First-principles data

## In2Sc2Al3N7 (I4/mmm, tetragonal), biaxial ε∥ = -1.5%, (001) plane
r2SCAN results
hole conductivity effective mass (directional harmonic mean): 0.516 m₀
total energy per atom referenced to zero strain: 6.152 meV atom⁻¹
⟨σ∥⟩ (tension positive): -6.167 GPa

## CuRhF6 (C2/m, monoclinic), ordering with C2/m symmetry, 100% of pairs unlike
r2SCAN+rVV10 results
remark: doubtful: the gap is so narrow that the bands may be crossed or inverted
calculated band gap Eg: 0.07 eV